Calculated properties

Compound & Symmetry & Case & Theory & Result & experiment \\
\hline
tetragonal CsCoO2 & No. 122 & - & HSE06 & calculated lowest direct bandgap 2.89 eV; ρ 5.15 g cm⁻³ & - \\
orthorhombic LaBeZrN3 & No. 63 & - & PBE & ρ 6.14 g cm⁻³; cohesive energy per atom 6.37 eV per atom & - \\
rhombohedral MgTeO3·6H2O & No. 146 & - & r2SCAN & electronic contribution to the dielectric constant from r2SCAN 2.54 & - \\
cubic CsNiCl3 & No. 221 & - & r2SCAN+U & largest local moment 1.67 μB; magnetic polarization J 0.00 T; min(E_non-FM) − EFM -108 meV per magnetic atom & CsNiCl3 (P63/mmc): ordered moment = 1.04 μB (for Ni, neutron scattering) \\
Sr2TiO4 & P21/c & (011) surface & r2SCAN & surface energy per unit area 0.8 J/m² & - \\
tetragonal ScIBr & No. 87 & - & r2SCAN+rVV10 & largest local moment 0.56 μB; magnetic polarization J 0.00 T; min(E_non-FM) − EFM -3 meV per magnetic atom & - \\
orthorhombic Nb5NiAuAl & No. 69 & - & r2SCAN & cell volume per atom 17 Å³ per atom & - \\
tetragonal BaRhPdAs2 & No. 119 & - & r2SCAN & net magnetization 0.0 μB/atom & - \\
monoclinic KCuCl3 & No. 14 & - & PBE & largest local moment 0.47 μB; magnetic polarization J 0.00 T; min(E_non-FM) − EFM -21 meV per magnetic atom & - \\
rhombohedral ordered MgHf0.5Ti0.5O3 & No. 146 & - & r2SCANh & cell volume per atom 11 Å³ per atom & - \\
tetragonal Y2MnO2I4 & No. 115 & - & r2SCAN+rVV10 & cell volume per atom 28 Å³ per atom & - \\
tetragonal Li3BN2 & No. 139 & - & r2SCAN+rVV10 & net magnetization 0.0 μB/atom & - \\
tetragonal BaMgHgAs2 & No. 119 & - & r2SCAN+rVV10 & net magnetization 0.0 μB/atom & - \\
orthorhombic HgZn2F6 & No. 31 & - & HSE06 & calculated lowest direct bandgap 3.44 eV & - \\
YPt2Al & R-3m & - & PBE & formation energy from the elements -1.2 eV per atom & - \\
cubic FeF3 & No. 221 & - & HSE06 & calculated band gap 5.6 eV & - \\